Simulation summary

| Compound | Space group | Functional | net magnetization [μB per atom] |
|---|---|---|---|
| CrSe$_{4}$V | P2/m, #10 | r²SCAN+rVV10 | 0.56 |
| MnInSn2S5 | P21 | r²SCAN+rVV10 | 0.00 |
| BaFeO$_{7}$P$_{2}$ | P2$_{1}$/c, #14 | r²SCAN+U | 0.00 |
| Sc3RhZn | Cmcm | r²SCAN | 0.00 |
| F$_{4}$Fr$_{2}$Ni | I4/mmm, #139 | r²SCAN+U | 0.00 |
| F$_{6}$HPuTl | P1, #1 | r²SCAN | 0.44 |
| NiOSZn | P6$_{3}$mc, #186 | r²SCAN | 0.00 |
| BaSr$_{4}$ | R$\bar{3}$m, #166 | r²SCAN | 0.00 |
| BrOU | R$\bar{3}$m, #166 | r²SCAN+rVV10 | 0.00 |
| CoGaRhZr | F$\bar{4}$3m, #216 | r²SCAN | 0.00 |
| Co$_{8}$GaMn$_{4}$Si$_{3}$ | R$\bar{3}$m, #166 | r²SCAN | 1.19 |
| CeV2F8 | C2/m | r²SCAN+U | 0.09 |